Calculated properties

DFT-HSE06 predicts that TaCo [No. 221] (-2% biaxial strain in the (001) plane) (remark: not the ground state) has a magnetic moment of 0.95 μ_B/atom. MACE-MPA-0 (machine-learned potential) gives Ti₄RuPt [No. 123] a softest optical mode frequency at q = 0 (negative if unstable) of 87.29 cm-1. DFT-HSE06 predicts that Y5OSe4 [I4/m] has a calculated energy band gap of 0.00 eV. SevenNet-l3i5 (machine-learned potential) gives CdZn₅Se₄Te₂ [No. 157] (remark: without LO-TO splitting) a highest phonon wavenumber at q = 0 (without LO–TO splitting) of 199 cm-1. SOGGA predicts that MgFeCl₆ [No. 148] (spins alternating (0001) planes) has a magnetic moment of 0.00 μ_B/atom. DFT-r2SCAN gives Ba₂BiNbO₆ [No. 2] (remark: doubtful: it includes the strain energy of another functional's geometry) a formation energy of -2.74 eV atom⁻¹. MACE-MPA-0 (machine-learned potential) predicts that Co₂Pd₂Ni₃ [No. 8] (+4.5% shear strain between [010] and [100]) has an energy relative to the unstrained structure of 9.281 meV atom⁻¹ and a τ_shear of 5.321 GPa. r²SCAN+D3(BJ) gives Ga₄Se₃S [No. 186] (at 4.5 GPa) a volume of 21.5 Å³ per atom.